| Formula | Space group | System | Method | Remark | Formation energy [eV per atom] |
|---|---|---|---|---|---|
| SnSeTe | P3m1 | - | LDA | - | -0.22 |
| Ca$_{2}$Ni$_{12}$As$_{4}$P$_{3}$ | P$\bar{6}$, No. 174 | - | PBE | - | -0.56 |
| PdO$_{8}$ICl | R3, No. 146 | - | LDA | - | -0.09 |
| ordered GaP$_{0.25}$As$_{0.75}$ | I$\bar{4}$2m, No. 121 | - | LDA | - | -0.33 |
| Fe$_{2}$GaSi | P$\bar{6}$m2, No. 187 | - | MACE-MPA-0 (machine-learned potential) | - | -0.24 |
| InBNAs | R3m, No. 160 | - | PET-MAD-S 1.6 (machine-learned potential) | - | -0.19 |
| SrYIr4C4 | F222 | - | rSCAN | doubtful: it includes the strain energy of another functional's geometry | 0.07 |
| ordered Ge$_{0.75}$Si$_{0.25}$ | P$\bar{4}$m2, No. 115 | - | r2SCAN | - | 0.01 |
| BaPd$_{2}$P$_{2}$ | I4/mmm, No. 139 | initial space group C2/m | r2SCAN | - | -0.86 |
| ordered WS$_{1.5}$Se$_{0.5}$ | Pmc2$_{1}$, No. 26 | - | LDA | doubtful: it includes the strain energy of another functional's geometry | -0.96 |
| Fe$_{2}$IrPtNi$_{4}$ | Pmm2, No. 25 | - | PET-OMat-S (machine-learned potential) | - | -0.10 |
| Ba$_{2}$TaSnO$_{6}$ | P4/mmm, No. 123 | - | r2SCAN | - | -2.83 |